gaseous TeMe(NH2); PBE0-D3(BJ); distance from the central Te to the ligand C atom: 2.129 Å; distance from the central Te to the ligand N atom: 2.029 Å; partial charge on the central Te from IAO population analysis: 0.44 e; QTAIM atomic charge q(Te) at the central atom: 0.64 e
gaseous TeEt2, name: diethyltellurium; ωB97X-D3(BJ); distance from central Te to ligand C: 2.131 Å; carbon–tellurium–carbon angle: 96 °
gaseous Te(CF3)⁻, singlet, anion of: (trifluoromethyl)tellurium; ωB97X-D3(BJ); Te–C distance: 2.141 Å
gaseous Te(vinyl)⁺, triplet, cation of: vinyltellurium; ωB97X-D3(BJ); distance from central Te to ligand C: 2.028 Å
gaseous Te(CF3)Cl⁺, doublet, cation of: chloro(trifluoromethyl)tellurium; ωB97X-D3(BJ); Te–C distance: 2.227 Å; Te–Cl distance: 2.227 Å; angle between the Te–C and Te–Cl bonds: 95 °
gaseous TeMe(NEt2); PBE0-D3(BJ); distance from the central Te to the ligand C atom: 2.145 Å; distance from the central Te to the ligand N atom: 2.031 Å; partial charge on the central Te from IAO population analysis: 0.44 e; QTAIM atomic charge q(Te) at the central atom: 0.67 e
gaseous Te(vinyl)Cl; PBE0-D3(BJ); distance from the central Te to the ligand C atom: 2.083 Å; distance from the central Te to the ligand Cl atom: 2.327 Å; partial charge on the central Te from IAO population analysis: 0.51 e; QTAIM atomic charge q(Te) at the central atom: 0.74 e
gaseous TeMe2⁺, doublet, cation of: dimethyltellurium; ωB97X-D3(BJ); distance from central Te to ligand C: 2.100 Å; carbon–tellurium–carbon angle: 96 °
gaseous Te(iBu)2; PBE0-D3(BJ); distance from the central Te to the ligand C atom: 2.157 Å; partial charge on the central Te from IAO population analysis: 0.24 e; QTAIM atomic charge q(Te) at the central atom: 0.38 e
gaseous Te(iPr)Cl; PBE0-D3(BJ); distance from the central Te to the ligand C atom: 2.159 Å; distance from the central Te to the ligand Cl atom: 2.340 Å; partial charge on the central Te from IAO population analysis: 0.40 e; QTAIM atomic charge q(Te) at the central atom: 0.60 e
gaseous Te(iPr)F⁺, doublet, cation of: fluoro(isopropyl)tellurium; ωB97X-D3(BJ); distance from central Te to ligand C: 2.117 Å; Te–F distance: 1.856 Å; angle between the Te–C and Te–F bonds: 94 °
gaseous TeMe(SMe); PBE0-D3(BJ); distance from the central Te to the ligand C atom: 2.141 Å; distance from the central Te to the ligand S atom: 2.363 Å; partial charge on the central Te from IAO population analysis: 0.29 e; QTAIM atomic charge q(Te) at the central atom: 0.48 e